Calculated properties

| formula | space group | method | optical absorption per unit volume of a small spherical particle in water between 400 and 700 nm [μm²/μm³] | optical absorption per unit volume of a small spherical particle in water between 700 and 1350 nm [μm²/μm³] |
|---|---|---|---|---|
| tetragonal CaAuGaAl$_{2}$ | I4mm, #107 | r2SCAN | 12 | 7.0 |
| BaInSn3 | Cmcm | r2SCAN | 12 | 4.3 |
| cubic V$_{6}$MnAl | Pm-3, #200 | r2SCAN | 12 | 2.8 |
| tetragonal YPd$_{5}$Ge | P4/mmm, #123 | r2SCAN | 14 | 3.5 |